First-principles data

Task: estimate the derived from HSE06, and from the study of self-trapping (r²SCAN, with the carrier's self-interaction removed), with any spin-orbit correction result for F4GeH12S12Zn7 in C2, monoclinic.
Answer: calculated conduction band minimum relative to the small hole polaron level, with any spin-orbit correction to Eg 2.19 eV

Task: estimate the r²SCAN+rVV10 result for As3Mg4SbSr2 in P-3m1, trigonal.
Answer: mass per unit volume 3.94 g/cm3, E_hull (compound itself excluded from the hull) 18 meV atom⁻¹ and cohesive energy per atom 3.40 eV/atom

Q: What does hybrid DFT (HSE06) give for Bi6Cl7NbO8 in P21/m, monoclinic?
A: The calculated minimum direct band gap is 3.12 eV and the calculated fundamental gap including spin–orbit effects is 2.58 eV.

Q: What does band alignment in G0W0 (on r²SCAN's bands) give for BaO4Ra (301) in Pnma, orthorhombic (remark: about 0.5 eV more on a face of like energy)?
A: The ionisation energy of the most stable surface (G₀W₀) is 5.60 eV and the EA (G0W0) is 0.21 eV.